formula, space group, case, theory, remark, result
cubic Cd₃BeSe₄, No. 215, -, GGA-PBEsol, -, E_form -0.59 eV atom⁻¹
tetragonal Sc₂Se, No. 129, -, GGA-PBEsol, -, cell volume per atom 21.4 Å³ per atom
monoclinic ThLi₂Br₂I₄, No. 12, -, PET-MAD-S 1.6 (machine-learned potential), without LO-TO splitting, ω_max(Γ) 270 cm^-1
tetragonal Nb₂HfN, No. 129, under biaxial strain of +1% in the (001) plane, r²SCAN, "doubtful: the average over energy may be far from the value at the Fermi level itself, and can even change the other way", DOS within ~0.2 eV of E_F 0.699 states/eV per atom
HfPtS3Se, P3m1, -, revTPSS, -, calculated E_g 0.53 eV
orthorhombic K₃Br₂Cl, No. 63, -, GGA-PBEsol, -, static ε_r 5.5
CaLaLiS3, C2/m, on the lattice of CaYLiS3, r²SCAN, -, static ε_r 19.5
CoSn2, I4/mcm, +1.5% uniaxial strain along [110], CHGNet 0.3.0 (machine-learned potential), -, ΔE vs. the undeformed cell 0.375 meV per atom; σ_uniaxial (tensile > 0) 0.440 GPa